Calculated properties

S4 V1 W1, 2D sheet, in-plane εxx = εyy = +0.8% / SevenNet-0 (machine-learned potential) / lowest optical phonon at the zone centre (negative if imaginary) 106.9 cm⁻¹